Computed values

formula  symmetry  case  method  remark  result
wurtzite aluminum nitride  P63mc, hexagonal  S at the N position, ground-state configuration in each charge state  r2SCAN  not checked against measurements  donor level (+1/0) above E_v 4.63 eV; dε(+1/0)/dP, referenced to the VBM 14 meV/GPa; pressure dependence of the (+1/0) level depth below E_C, d(E_C − E_T)/dP 28 meV/GPa
gaseous Al(SiH3)2⁺  -  singlet, cation of: bis(silyl)aluminium  ωB97X-D3(BJ)  -  E_ZPE 1.354 eV
PH3 on fluorinated bixbyite In2O3(111) (3.4 bridging F/nm²)  -  associative (non-dissociative) adsorption at 0.56 nm⁻²  RPBE-D3//r²SCAN+rVV10  not checked against measurements  adsorption energy E_ads (negative = exothermic) -0.66 eV
amorphous HfO2 network  -  one Ar atom, TS geometry at one supercell's bottleneck, ringed by 5 Hf and 5 O atoms and centred 1.59 Å from the nearest atom of the empty host, with a closest Ar–O contact of 2.48 Å  r²SCAN+rVV10  a learned potential made the glass; bonds of the glass change; a lower path may be missing  maximum guest harmonic frequency in the frozen-host approximation 300 cm⁻¹; rigid-host harmonic frequency ω of guest mode 2 (in descending order of frequency) 260 cm⁻¹